Computed values

crystal; space group; system; functional; remark; result
tetragonal Nb5Ir4Rh; P4/mmm; Pt_Rh defect, 1/4 substitution; vdW-DF3-opt1; -; substitution energy -0.58 eV
trigonal BaSrPd2P2; P-3m1; -; DFT-r2SCAN; -; "lattice constant a 4.173 Å; lattice constant c 9.233 Å; density 5.961 g/cm³; mean distance to the nearest neighbour 2.718 Å; shortest distance between two atoms 2.409 Å"
tetragonal KNa2NiO2; I4/mmm; -; LDA+U; doubtful: the average over energy may be far from the value at the Fermi level itself, and can even change the other way; density of states within about 0.4 eV of the Fermi level 0.447 states/eV per atom
tetragonal Sn4PSe3(100); I4/mmm; thickness t = 5.8 Å; PET-MAD-S 1.6 (machine-learned potential); -; surface energy 0.20 J/m²